Simulation summary

With DFT-PBEsol, we obtain for B_i migration along the (011) twin boundary of MnP-structure NiSi (remark: not checked against measurements) a segregation energy referenced to the identical defect in bulk NiSi (negative values favor segregation) of -0.36 eV.
With DFT-r2SCAN, we obtain for diffusion of the Ni vacancy along the coincidence interface of Pnma NiSi(010) with Ta-terminated WC-type TaN(0001) (5:19 surface unit cells, twist angle 7.4°, in-plane strain in TaN of 3.5% and -3%) (remark: this method missed its lab check; an idealized interface) a segregation energy referenced to the identical defect in bulk NiSi (negative values favor segregation) of -1.10 eV.